With PET-MAD-S 1.6 (machine-learned potential), we obtain for RuWCN [Pmn2<sub>1</sub>] a frequency of the lowest Γ-point optical mode (negative values denote imaginary frequencies) of 120.5 cm^-1. Calculations on In<sub>2</sub>AlAs<sub>2</sub>Sb [Imm2] with AM05 yield a frequency of the lowest Γ-point optical mode (negative values denote imaginary frequencies) of 46.68 cm^-1. With EAM (force field), we obtain for Ta<sub>3</sub>Co<sub>8</sub>Al [C2/m] a frequency of the lowest Γ-point optical mode (negative values denote imaginary frequencies) of 65.19 cm^-1. Calculations on Sn2Pb5Si [R3m] with PET-OMAD-S (machine-learned potential) yield a frequency of the lowest Γ-point optical mode (negative values denote imaginary frequencies) of 15.31 cm^-1. With DFT-PBEsol, we obtain for GeSiO<sub>4</sub> [Cmmm] (+2.4% biaxial strain parallel to (001), zero out-of-plane strain) a frequency of the lowest Γ-point optical mode (negative values denote imaginary frequencies) of 193.5 cm^-1 and a mean electronic dielectric constant ε<sub>∞</sub> of 4.009. Calculations on HfZr<sub>3</sub>Se<sub>8</sub> [P-3m1] ((0001) plane strained biaxially by +1.6%) with PBE+D3(BJ) yield a frequency of the lowest Γ-point optical mode (negative values denote imaginary frequencies) of 57.55 cm^-1. Calculations on Ge3Sb2Se3Te3 [C2/m] with MACE-MPA-0 (machine-learned potential) yield a frequency of the lowest Γ-point optical mode (negative values denote imaginary frequencies) of -86.34 cm^-1. With MACE-MPA-0+D3(BJ) (machine-learned potential), we obtain for Al4P2AsSb [R3m] a frequency of the lowest Γ-point optical mode (negative values denote imaginary frequencies) of 53.98 cm^-1. Calculations on TaWGe<sub>2</sub> [P4/mmm] with DFT-PBE yield a frequency of the lowest Γ-point optical mode (negative values denote imaginary frequencies) of -91.17 cm^-1. With PET-OMat-S (machine-learned potential), we obtain for MnPtNi2 [Pmmm] a frequency of the lowest Γ-point optical mode (negative values denote imaginary frequencies) of 108.2 cm^-1. Calculations on In<sub>2</sub>PSb [P3m1] (uniaxial strain ∥ [0001]: +0.5%) with SevenNet-l3i5 (machine-learned potential) yield a frequency of the lowest Γ-point optical mode (negative values denote imaginary frequencies) of 47.74 cm^-1. Calculations on Ca<sub>2</sub>OsH<sub>6</sub> [Fm-3m] with MACE-MPA-0 (machine-learned potential) yield a frequency of the lowest Γ-point optical mode (negative values denote imaginary frequencies) of 141.0 cm^-1. With PET-OMat-S (machine-learned potential), we obtain for NbSiC<sub>2</sub> [P6<sub>3</sub>mc] a frequency of the lowest Γ-point optical mode (negative values denote imaginary frequencies) of 66.31 cm^-1. With DFT-PBEsol, we obtain for TiRuIrAl [P4mm] (uniaxial strain ∥ [001]: -1.5%) a frequency of the lowest Γ-point optical mode (negative values denote imaginary frequencies) of 147.1 cm^-1. Calculations on Hf2SiGe [Pmmm] with MACE-MPA-0 (machine-learned potential) yield a frequency of the lowest Γ-point optical mode (negative values denote imaginary frequencies) of 44.47 cm^-1. Calculations on ZnAl<sub>2</sub>Se<sub>4</sub> [I-4] with DFT-PBE yield a frequency of the lowest Γ-point optical mode (negative values denote imaginary frequencies) of 80.07 cm^-1, a mean electronic dielectric constant ε<sub>∞</sub> of 6.297, a mean long-wavelength refractive index of 2.509 and a n<sub>e</sub> − n<sub>o</sub> of 0.007. Calculations on fluorite MgF<sub>2</sub> [Fm-3m] with PET-OMAD-S (machine-learned potential) yield a frequency of the lowest Γ-point optical mode (negative values denote imaginary frequencies) of 255.8 cm^-1. With DFT (LDA), we obtain for AlP [P6<sub>3</sub>/mmc] a frequency of the lowest Γ-point optical mode (negative values denote imaginary frequencies) of -134.2 cm^-1. With DFT-PBE, we obtain for NaAuCl<sub>2</sub> [P4/mmm] a frequency of the lowest Γ-point optical mode (negative values denote imaginary frequencies) of 43.41 cm^-1. Calculations on ScInSn [F-43m] with PET-MAD-S 1.6 (machine-learned potential) yield a frequency of the lowest Γ-point optical mode (negative values denote imaginary frequencies) of 99.29 cm^-1. With DFT-PBEsol, we obtain for CdAs<sub>2</sub> [I4<sub>1</sub>22] (+3% biaxial strain parallel to (001), zero out-of-plane strain) a frequency of the lowest Γ-point optical mode (negative values denote imaginary frequencies) of 49.29 cm^-1. Calculations on InAlAsSb [R3m] with DFT-PBE yield a frequency of the lowest Γ-point optical mode (negative values denote imaginary frequencies) of 45.80 cm^-1. With DFT-PBEsol, we obtain for BaSrHf2O6 [Cmmm] a frequency of the lowest Γ-point optical mode (negative values denote imaginary frequencies) of 20.03 cm^-1, a mean electronic dielectric constant ε<sub>∞</sub> of 4.586 and a mean long-wavelength refractive index of 2.141. With PET-OMat-S (machine-learned potential), we obtain for AuSi<sub>2</sub>Sb<sub>2</sub> [C2/c] (remark: doubtful: it relaxed to a cell whose proportions differ from the given one's by over 8%) a frequency of the lowest Γ-point optical mode (negative values denote imaginary frequencies) of 42.73 cm^-1. With PET-MAD-S 1.6 (machine-learned potential), we obtain for Na<sub>2</sub>LiSc<sub>3</sub>S<sub>6</sub> [P2/m] a frequency of the lowest Γ-point optical mode (negative values denote imaginary frequencies) of 118.6 cm^-1. Calculations on CoAgAl [F-43m] with SevenNet-l3i5 (machine-learned potential) (remark: not the ground state) yield a frequency of the lowest Γ-point optical mode (negative values denote imaginary frequencies) of 154.3 cm^-1. With PBE+U, we obtain for GeCO<sub>4</sub> [F-43m] a frequency of the lowest Γ-point optical mode (negative values denote imaginary frequencies) of -262.3 cm^-1, a mean electronic dielectric constant ε<sub>∞</sub> of 2.696, a mean long-wavelength refractive index of 1.642 and a n<sub>e</sub> − n<sub>o</sub> of 0.000. Calculations on BiSbSeTe<sub>2</sub> [R3m] ((0001) plane strained biaxially by -0.75%) with PBE+D3(BJ) yield a frequency of the lowest Γ-point optical mode (negative values denote imaginary frequencies) of 45.35 cm^-1. Calculations on Y<sub>6</sub>InAlN<sub>8</sub> [C2/m] with PET-MAD-S 1.6+D3(BJ) (machine-learned potential) yield a frequency of the lowest Γ-point optical mode (negative values denote imaginary frequencies) of -111.7 cm^-1. Calculations on Ca3P2 [P-3m1] (+1% uniaxial strain along [11-20]) with DFT-PBEsol yield a frequency of the lowest Γ-point optical mode (negative values denote imaginary frequencies) of 145.3 cm^-1, a mean electronic dielectric constant ε<sub>∞</sub> of 8.062 and a mean long-wavelength refractive index of 2.839. Calculations on Pt<sub>2</sub>GeSi [P2<sub>1</sub>/m] with MACE-MPA-0 (machine-learned potential) yield a frequency of the lowest Γ-point optical mode (negative values denote imaginary frequencies) of 29.88 cm^-1. With rVV10, we obtain for CoPbH3 [Cmcm] a frequency of the lowest Γ-point optical mode (negative values denote imaginary frequencies) of -58.85 cm^-1.